Computed values

- BaZnAlSi2 (space group No. 119), neutral Al vacancy, 25 atoms/cell: r2SCAN+SOC DOS near EF (about ±0.4 eV) 0.282 states/eV per atom
- Ca5Zn3 (space group No. 69), Ni-on-Zn substitution (8-fold site), 1 out of 12: PBEsol DOS near EF (about ±0.4 eV) 0.860 states/eV per atom
- Ni15Sn4Sb (space group P4/mmm), Bi substituting for Sn (site 1 of 2), 25% Bi: PBEsol (remark: doubtful: the average over energy may be far from the value at the Fermi level itself, and can even change the other way) DOS near EF (about ±0.4 eV) 0.655 states/eV per atom
- TiPt4Se10 (space group No. 164), Ga-on-Pt substitution (site 1 of 2), 1 out of 12: rVV10 DOS near EF (about ±0.4 eV) 0.319 states/eV per atom
- Ta3Mo3CN5 (space group P2): PBEsol DOS near EF (about ±0.4 eV) 0.316 states/eV per atom, isotropic shear modulus μ (Hill approximation) 233.4 GPa, VRH Young's modulus 577.6 GPa, max. Γ phonon freq. (computed cell) 684.9 cm^-1, energy relative to the composition-weighted average of TaMoN2 and TaMoC2 in their Pmm2 forms -59.43 meV atom⁻¹, Voigt-Reuss-Hill Poisson ratio ν_VRH 0.237
- Nb5Bi (space group No. 12): r2SCAN+SOC DOS near EF (about ±0.4 eV) 0.761 states/eV per atom
- MgScNi (space group No. 157), Cu-on-Ni substitution (9-fold site), 1 out of 9: HSE12 DOS near EF (about ±0.4 eV) 0.568 states/eV per atom
- Ru2NiB2 (space group No. 127), Pt-on-Ni substitution, 1 out of 8: r2SCAN DOS near EF (about ±0.4 eV) 0.620 states/eV per atom
- MoCoGe4 (space group Pmc21): HISS DOS near EF (about ±0.4 eV) 0.245 states/eV per atom
- Zn6InGa8 (space group No. 148): r2SCAN (remark: doubtful) DOS near EF (about ±0.4 eV) 0.339 states/eV per atom
- V2MoCo (space group No. 225), Ti-on-vanadium substitution, 1 out of 16: r2SCAN DOS near EF (about ±0.4 eV) 0.756 states/eV per atom, electron spin polarization in an energy window around EF 41.16 %, maximum spin magnetic moment on a single atom 1.390 μ_B
- HfTa2Nb3N6 (space group P-6m2), neutral N interstitial, 48-atom cell: r2SCAN+SOC DOS near EF (about ±0.4 eV) 0.209 states/eV per atom
- majindeite (Mg2Mo3O8), Sn-on-Mo substitution, 1 out of 6: PBEsol (remark: doubtful: a label or description may not fit the structure that was computed) DOS near EF (about ±0.4 eV) 0.204 states/eV per atom
- CaLa6Te8 (space group No. 139), neutral Te vacancy (5-fold site), 30 atoms/cell: HSE06 DOS near EF (about ±0.4 eV) 0.390 states/eV per atom
- TiAl3-type TaPd3, Ti-on-Ta substitution, 1 out of 9: r2SCAN+rVV10 DOS near EF (about ±0.4 eV) 0.368 states/eV per atom
- Sr2HfPt4Ge3 (space group No. 21), Au-on-Pt substitution (site 1 of 3), 1 out of 12: LDA DOS near EF (about ±0.4 eV) 0.555 states/eV per atom
- CaNb3O6 (space group No. 71): HSE06 (remark: doubtful: the cell isn't fully relaxed) DOS near EF (about ±0.4 eV) 0.200 states/eV per atom
- V8Mo3WNi4 (space group No. 139): HSE06 DOS near EF (about ±0.4 eV) 0.838 states/eV per atom
- CaPdPtGe2 (space group Cmme): PBEsol DOS near EF (about ±0.4 eV) 0.481 states/eV per atom
- TiTa2VC3 (space group No. 160), neutral interstitial Ta, 28 atoms/cell: HISS DOS near EF (about ±0.4 eV) 0.319 states/eV per atom
- Ti3Se4 (space group No. 176), Hf-on-Ti substitution, 1 out of 12: PBEsol (remark: doubtful: the average over energy may be far from the value at the Fermi level itself, and can even change the other way) DOS near EF (about ±0.4 eV) 0.552 states/eV per atom
- La5Pd2Ga (space group No. 69), neutral interstitial Pd, 32 atoms/cell: HSE06 DOS near EF (about ±0.4 eV) 0.783 states/eV per atom
- RhPd2In4 (space group No. 139), neutral Pd vacancy, 28 atoms/cell: PBEsol DOS near EF (about ±0.4 eV) 0.495 states/eV per atom
- Sc2Hf2Ir3 (space group R-3m): r2SCAN+D3(BJ)-ATM+SOC DOS near EF (about ±0.4 eV) 0.343 states/eV per atom